Simulation summary

[DFT (PBEsol)] Sc2Co2Si (space group C2/c): volume = 14.7 Å³/atom
[HSE06 hybrid DFT] B4PAsSb2 (space group No. 25), neutral phosphorus interstitial (P_i), 64-atom host supercell (remark: doubtful: the k-mesh, or the interpolation on it, may be too coarse): calculated widest gap near the Fermi level = 0.973 eV, net spin moment of the cell = 1 μB, largest spin moment on one atom = 0.034 μB
[DFT (PBEsol)] D019 Fe3Ge (space group No. 194), (10-10) surface, 4.4 Å thin film: density of states within about 0.2 eV of the Fermi level = 1.065 states/eV per atom, spin polarisation near the Fermi level = -41.91 %, largest spin moment on one atom = 2.371 μB
[DFT (PBEsol)] Ag2AuGaF6 (space group No. 12): volume = 13.9 Å³/atom
[rev-vdW-DF2] TiMoS4 (space group P-6m2), V substituting for Ti, 1 in 4: lattice constant a = 3.221 Å, lattice constant c = 12.09 Å, mean distance from the doped site to its 6 nearest neighbours = 2.361 Å, change in volume per atom = -1.388 %
[HSE06 hybrid DFT] ordered RbMg0.5Cd0.5F3 (space group No. 225), (110) surface, 6.0 Å thin film: calculated smallest direct gap = 5.347 eV
[DFT-LDA] La2Ni2Au (space group No. 65), (110) surface, 11.3 Å thin film: density of states within about 0.2 eV of the Fermi level = 0.850 states/eV per atom
[DFT (PBEsol)] trigonal Li2ZrF6, (10-11) surface, 9.5 Å thin film: electron affinity = 3.32 eV
[HSE06 hybrid DFT] Co2HfSi2 (space group No. 139), copper substituting for silicon (CuSi), 1 out of 10 (remark: doubtful: it includes the strain energy of another functional's geometry): substitution energy = 2.59 eV
[r2SCAN meta-GGA] TaNb3VN5 (space group P3m1), neutral Nb vacancy (site 3 of 3), 40-atom cell, from the pure elements: formation energy = 4.00 eV
[HSE06 hybrid DFT] wurtzite-stannite Cu2CdSiS4, germanium substituting for copper (GeCu), 1 out of 8 (remark: doubtful: it includes the strain energy of another functional's geometry): substitution energy = 2.97 eV
[HSE06 hybrid DFT] AuCu4Mg2Zn2 (space group No. 44): density of states within about 0.4 eV of the Fermi level = 0.237 states/eV per atom, energy of mixing from AuCu4Zn4 and AuCu4Mg4 in the I4/mmm structure = -14.45 meV/atom
[rVV10] GeSb4Se4 (space group No. 164), lead substituting for germanium (PbGe), 1 out of 4: substitution energy = -0.55 eV
[rev-vdW-DF2] PdSnSe4, neutral tin vacancy (VSn) in a sheet, 36-site supercell, all Δμ = 0 relative to the elemental phases (remark: doubtful: it includes the strain energy of another functional's geometry): formation energy = 3.50 eV
[r2SCAN meta-GGA] Ge3SiC (space group No. 8), boron substituting for carbon (BC) (next to 3 Ge and 1 Si), 1 out of 6: lattice constant a = 12.11 Å, lattice constant b = 3.622 Å, lattice constant c = 9.091 Å, mean distance from the doped site to its 4 nearest neighbours = 2.105 Å, change in volume per atom = 0.561 %
[r2SCAN meta-GGA] SrCu2B2O6 (space group No. 140), antimony substituting for copper (SbCu), 1 out of 8 (remark: not the ground state; doubtful: two programs disagree under PBEsol): net spin moment of the cell = 6 μB, largest spin moment on one atom = 0.627 μB
[r2SCAN meta-GGA] Ta2VFe (space group No. 123), cobalt substituting for iron (Co_Fe), 1 out of 8 (remark: doubtful): lattice constant a = 3.087 Å, lattice constant c = 6.307 Å, mean distance from the doped site to its 8 nearest neighbours = 2.670 Å, change in volume per atom = 0.218 %
[MS2] ordered BaTe0.75Se0.25 (space group No. 229) (remark: doubtful: it includes the strain energy of another functional's geometry): formation energy = -1.79 eV/atom
[vdW-DF-C09] Tl2GeSe3 (space group No. 2), vanadium substituting for germanium, 1 out of 6: net spin moment of the cell = 1 μB, largest spin moment on one atom = 0.968 μB
[LDA+U] UV2O6 (space group No. 162), gallium substituting for vanadium (Ga_V), 1 out of 6 (remark: doubtful): density of states within about 0.4 eV of the Fermi level = 0.441 states/eV per atom, spin polarisation near the Fermi level = 85.55 %
[MS-PBEl] AgPd5InSb (space group No. 107): formation energy = -0.32 eV/atom
[optB88-vdW] PtPd3 (space group No. 187), (11-20) surface, 5.5 Å thin film: work function = 5.31 eV
[DFT (PBEsol)] K2BeO2 (space group P21/c), (010) surface, 11.5 Å film: ionization energy = 3.34 eV
[HSE06 hybrid DFT] β-Co2As2O7, (110) surface, 5.0 Å thin film: net magnetic moment = 0.55 μB/atom
[DFT (PBEsol)] ordered BeSe0.5Te0.5 (space group No. 122): hole mass (harmonic mean over directions) = 0.392 m_e, median energy of the optical transitions = 5.592 eV
[HSE06 hybrid DFT] BaMgS2 (space group Pmmn), (100) surface, 12.5 Å film: electron affinity = 1.80 eV
[r2SCAN meta-GGA] Ba, (0001) film, about 14 Å thick: density of states within about 0.2 eV of the Fermi level = 1.715 states/eV per atom
[r²SCAN+rVV10] CaNi2Cu4 (space group No. 139), (101) surface, 11.3 Å thin film: work function = 4.63 eV
[HSE06 hybrid DFT] SrRh6As4 (space group No. 187), silicon substituting for arsenic (SiAs) (9-fold site), 1 out of 12: density of states within about 0.4 eV of the Fermi level = 0.344 states/eV per atom
[r2SCAN meta-GGA] Ni3Cu3Al2 (space group No. 160), silver substituting for copper (AgCu) (next to 4 Al, 1 Cu and 3 Ni), 1 out of 12: lattice constant a = 4.040 Å, lattice constant c = 19.85 Å, mean distance from the doped site to its 8 nearest neighbours = 2.549 Å, change in volume per atom = 1.708 %
[DFT (PBEsol)] TaWMo2 (space group No. 71): bulk modulus = 273 GPa
[DFT (PBEsol)] W2IrRh5 (space group No. 38): density of states within about 0.4 eV of the Fermi level = 0.676 states/eV per atom, shear modulus (Hill average) = 166.2 GPa, Young's modulus (Hill average) = 427.4 GPa, Poisson's ratio (Hill average) = 0.285, longitudinal speed of sound in a polycrystal = 5.881 km/s, transverse speed of sound in a polycrystal = 3.222 km/s